First-principles data

Within MACE-MPA-0 (machine-learned potential), Ti<sub>4</sub>CuAl (P4/mmm) ((110) plane strained biaxially by +0.75%) is found to have a mean atomic volume of 16.1 Å³/atom. KRb2Ag3O6 (C2/m) (C2/m order with 33% unlike pairs) was studied in DFT (r2SCAN), where its mean atomic volume equals 16.8 Å³/atom. Lu<sub>4</sub>Pd<sub>5</sub>In (P4/mmm) was studied in DFT (r2SCAN), where its mean atomic volume equals 19.5 Å³/atom. Y4OTe5 (C2/m) was studied in DFT-PBEsol, where its mean atomic volume equals 35.2 Å³/atom.